DFT results

At the r2SCAN level, the C_N–P_Si complex in β-trisilicon tetranitride in P63/m (charge +1, Cs symmetry) shows a mean distance from P to 3 N neighbours (for the defect's P) of 1.663 Å, a bond length C-P (at the defect) of 1.741 Å and a net spin moment of 1 μB.
According to ωB97X-D3(BJ), gaseous ReO2Br (name: bromodioxorhenium) has a harmonic wavenumber (mode 1 of 6 in ascending order) of 107 cm-1, a harmonic wavenumber (mode 2 of 6 in ascending order) of 145 cm-1, a harmonic wavenumber (mode 3 of 6 in ascending order) of 268 cm-1, a harmonic wavenumber (mode 4 of 6 in ascending order) of 372 cm-1, a harmonic wavenumber (mode 5 of 6 in ascending order) of 1042 cm-1 and a harmonic wavenumber (mode 6 of 6 in ascending order) of 1114 cm-1.
At the B3LYP-D4/C-PCM with no outer waters level, aqueous [TiF3(OH)2]⁻ (trigonal bipyramidal, singlet) shows a shortest bond length from Ti to F of 1.842 Å, a longest bond length from Ti to F of 1.873 Å and a bond length from Ti to hydroxide of 1.854 Å.
At the ωB97M-V/SMD//B3LYP-D4 level, aqueous Ga-P scission with OH⁻ as the etching species (Ga(OH)2(H2O)-PH2 cluster for GaP) (4 further explicit waters, etchant at 1 mol/L, an alternative to the lowest path found, hydrolysis) (remark: this method missed its lab check; the metal has fewer neighbors than in many solids, so may react far more easily than its film; the metal may hold too few waters; ωB97M-V's barriers on metals are below measured ones) shows a Gibbs energy barrier at 25 °C (largest rise from the reactants or any minimum reached first) of 104.5 kJ/mol.
At the transition-state theory on r²SCAN+rVV10 level, the reaction [C2H5S]* + HfCp(NMe2)3 → NMe2* + [C2H5S]Hf(C5H5)(NMe2)2 (HfCp(NMe2)3 = (cyclopentadienyl)tris(dimethylamido)hafnium) at a full inhibitor layer of ethanethiol (bound by EtSH → C2H5S* + ½ H2; 6.3 per nm²) on bare Ru(0001) (1.57 nm² cell, gas at 10 Pa) (remark: not checked against measurements; a structure isn't fully relaxed; an inhibitor lifts off the surface, over an unknown barrier; from a constrained structure, not a true saddle; the final products' energy is unknown; with estimated vibrations) shows a log10 of the net rate per site in s⁻¹, ignoring competing reactions (150 °C) of -63.1, a log10 of the net rate per site in s⁻¹, ignoring competing reactions (250 °C) of -52.4 and a log10 of the net rate per site in s⁻¹, ignoring competing reactions (350 °C) of -45.1.
According to r²SCAN+rVV10 on rev-vdW-DF2 geometries, an ordered monolayer of the amine C10H6F17N (R-NH2 → RNH2*, R = 1H,1H,2H,2H-perfluorodecyl) on bare monoclinic WO3(001) (1.84 molecules per nm², 1 per cell) (remark: not checked against measurements) has a reaction energy per molecule (from the uncoated surface and the gas, negative if favourable) of -2.53 eV.
According to ωB97M-V//r²SCAN+rVV10 with a CCSD(T) cluster correction, the etch step (*O)3Si(OH) + HF(g) + H2O(g) → (*O)3SiF + H2O(g) + H2O(g) (HF replacing OH, with H2O as the proton's relay) on amorphous SiO2 with 4.1 OH per nm² (at a site where one Si atom starts bonded to O at 1.59, O at 1.61, O at 1.64, O at 1.65 Å, 1.45 nm² cell) (remark: r2SCAN+rVV10 missed its lab check on barriers; one patch of a glass that a learned potential made; one site of one small amorphous model; the surface is metastable, as it has a lower form) has an activation barrier (from the adsorbed state) of 1.32 eV, a transition-state energy (relative to the separated reactants) of 0.16 eV and a reverse barrier (from an intermediate) of 1.10 eV.
At the CCSD(T)//ωB97X-D3(BJ) level, the ion-pair process e⁻ + TiF(NH3) → [TiF]⁻ + [NH3]⁺ + e⁻ (gas phase) (remark: not checked against measurements; a ground state's spin is unsure) shows a thermochemical threshold energy at 0 K of 10.00 eV.
According to HSE06-D3(BJ)//r²SCAN+rVV10, tricarbonyl(trimethylenemethane)ruthenium adsorbed on a full inhibitor layer of ethanol (bound by EtOH + OH* → C2H5O* + H2O; 4.7 per nm²) on amorphous Ta2O5 surface with an OH density of 4.7 nm⁻² (1.27 nm² cell) (remark: not checked against measurements; one patch of a glass that a learned potential made; the slab has a lower form) has a molecular adsorption energy (negative if bound) of -0.55 eV.
According to transition-state theory on HSE06-D3(BJ)//r²SCAN+rVV10, the reaction Si2H6(g) → Si2H5* + H* (dissociative adsorption; Si2H5 goes to the Ge atom and H to the Si atom) at two bonded surface atoms (bare Si and bare Ge) on Si(110) surface with all other surface sites capped by H (1.25 nm² cell) (remark: r2SCAN+rVV10 missed its lab check on barriers) has a log10 of the rate constant of crossing the barrier in s⁻¹ (from the adsorbed state, 800 °C) of 10.4 and a log10 of the rate constant of crossing the barrier in s⁻¹ (from the adsorbed state, 1000 °C) of 10.7.
At the transition-state theory on rev-vdW-DF2//r²SCAN+rVV10 level, the ligand transfer F* + Hhfac → hfac* + HF, which hands hfac to a top Al atom (originally bonded to 5 F) on amorphous AlF3 (1.39 nm² cell) (remark: r2SCAN+rVV10 missed its lab check on barriers; a higher saddle may lie on the way; a lower path may exist; one site of one small amorphous model; the barrier may be largely the molecule's release from another site; the products lie above the transition state) shows a log10 of the rate constant of crossing the barrier in s⁻¹ (from the adsorbed state, 150 °C) of -6.0, a log10 of the rate constant of crossing the barrier in s⁻¹ (from the adsorbed state, 250 °C) of -2.3 and a log10 of the rate constant of crossing the barrier in s⁻¹ (from the adsorbed state, 350 °C) of 0.3.
At the r2SCAN level, a Ga atom (bonded to 5 O; 3.73 Å from the defect) at an O vacancy (charge +2; the missing O was bonded to 3 In and 1 Zn; nearest metals In at 2.1 Å, Zn at 2.2 Å, In at 2.4 Å, In at 2.9 Å and Ga at 3.0 Å) in amorphous InGaZnO4 (remark: not checked against measurements; a learned potential made the glass; without the cell's charged background, about 0.2 eV higher per unit of positive charge; with the core hole its sign may differ) shows an initial-state Ga 1s binding-energy shift (relative to its element's mean in the defect-free film) of 0.19 eV and an initial-state Ga 1s binding-energy shift (relative to the same atom without the defect) of 0.07 eV.
According to r²SCAN+rVV10, P21/c ZrO2 doped with 6.25% Ce on cation sites, the dopants filling adjacent cation planes in turn perpendicular to the b axis of the polar phase (stress-free, Zr30Ce2O64 cell) has a mean Born effective charge of Ce of 5.51 e, a mean Born effective charge of Zr of 5.34 e and a mean Born effective charge of O of -2.67 e.
According to PBEsol + defect scattering theory, the Ti_Ta defect in cubic elemental tantalum in Im-3m (remark: spin-orbit coupling would change it) has a residual resistivity in the dilute limit of 0.596 μΩ cm per at.%.
According to RPBE//r²SCAN+rVV10, the reaction O(surface) + H2S(g) → S(surface) + H2O(g) on initially bare anatase TiO2(101), after replacing 7.8 O per nm² by S (1.16 nm² cell) (remark: not checked against measurements) has a mean reaction energy (from zero up to this coverage) of 0.63 eV and a mean reaction energy (from 5.2 per nm² up to this coverage) of 1.09 eV.
At the HSE06-D3//r²SCAN+rVV10 level, Hf(NEtMe)4 adsorbed on hydroxylated bixbyite Y2O3(111), with 3.1 bridging OH per nm² (coverage 0.52 per nm², reacted: HfC12H33N4 (with H from the surface, on O and Y)) (remark: not checked against measurements; other products may be lower) shows a reactive adsorption energy from the gas (negative if exothermic) of -2.58 eV.
According to HISS, amorphous Ga-Zn-O (Ga:Zn = 1:5) containing one interstitial N2 molecule (at a site beside a void where it rests at charge 0 as an N2 molecule, with N bonded to no metal, and N bonded to Zn at 2.39 Å, Fermi level at the conduction band minimum, against N2 gas) (remark: a learned potential made the glass; not checked against measurements; without dispersion; one site in one model) has a formation energy (charge 0) of 0.59 eV.
According to rev-vdW-DF2//r²SCAN+rVV10, the reaction Si-H* + HfCpCl3 → Si-Cl* + HfH(C5H5)Cl2 (HfCpCl3 = trichloro(cyclopentadienyl)hafnium) on Si(100)-(2×1):H with one H per dimer atom (1.18 nm² cell) (remark: not checked against measurements) has a reaction energy (from the separated reactants to the adsorbed products) of 0.47 eV, a reaction energy (from the separated reactants to the separated products) of 1.00 eV and a desorption energy of the gaseous product of 0.53 eV.
According to HSE06, the V_C–V_Si complex in 4H-carborundum in P63mc (4H polytype, charge +1, spin 3/2, on the hexagonal site of C and the hexagonal site of Si, about C3v symmetry, nucleus: C with 3 Si at 1.84 to 1.85 Å, with the most spin, mean of 3 alike) (remark: a state with opposed spins is lower; not HSE06's ground state) has a principal ¹³C hyperfine value (smallest in size) of 13.5 MHz, a principal ¹³C hyperfine value (middle in size) of 13.8 MHz, a principal ¹³C hyperfine value (largest in size) of 77.5 MHz and a core-polarization part of the isotropic ¹³C hyperfine coupling of -24.4 MHz.
At the HSE06 level, the Zn_Ga defect in CuAu-I AlGaAs2 (an ordered alloy) (remark: may be too deep; not checked against measurements) shows a transition level above valence band (0/-1) of 0.21 eV and a transition level below conduction band (0/-1) of 1.63 eV.
At the PBE0-D3(BJ)//ωB97X-D3(BJ) level, gaseous HfCl3(NMe2) (name: trichloro(dimethylamido)hafnium) (remark: not checked against measurements) shows a vertical ionization energy of 8.97 eV, an adiabatic ionization energy of 8.41 eV, an adiabatic electron affinity of 0.60 eV and an anion vertical detachment energy of 1.65 eV.
According to r²SCAN+rVV10, wurtzite AlN with Mg on 4.17% of the cation sites and V on 2.08% of the cation sites (stress-free, one quasi-random Al45Mg2VN48 cell) has a mean Born effective charge of Al (perpendicular to c) of 2.55 e, a mean Born effective charge of Al (along c) of 2.71 e, a mean Born effective charge of Mg (perpendicular to c) of 1.82 e, a mean Born effective charge of Mg (along c) of 1.99 e, a mean Born effective charge of V (perpendicular to c) of 3.02 e and a mean Born effective charge of V (along c) of 3.63 e.
According to PBEsol (partly with r²SCAN force constants) + T-matrix and Boltzmann transport, the Pt_Ga defect in hexagonal gallium mononitride (neutral, 3 unpaired electrons, 1e20 defects/cm³, averaged over directions) (remark: the same calculation in r2SCAN missed its lab check; leaves out scattering by the defect's spin or reorientation) has a lattice thermal conductivity at 300 K (free paths limited by boundaries to 20 nm) of 16.4 W/(m K), a lattice thermal conductivity at 300 K (free paths limited by boundaries to 100 nm) of 35.1 W/(m K) and a lattice thermal conductivity at 300 K (free paths limited by boundaries to 1000 nm) of 58.2 W/(m K).
At the transition-state theory on rev-vdW-DF2//r²SCAN+rVV10 level, the reaction H2 → H* + H* (dissociative adsorption) on unpassivated TiN(100) surface (1.16 nm² cell) (remark: r2SCAN+rVV10 missed its lab check on barriers) shows a log10 of the rate of crossing the barrier in s⁻¹ (from the gas at 1 Torr, per free site, 100 °C) of -6.9, a log10 of the rate of crossing the barrier in s⁻¹ (from the gas at 1 Torr, per free site, 200 °C) of -4.7, a log10 of the rate of crossing the barrier in s⁻¹ (from the gas at 1 Torr, per free site, 300 °C) of -3.2 and a log10 of the rate of crossing the barrier in s⁻¹ (from the gas at 1 Torr, per free site, 400 °C) of -2.2.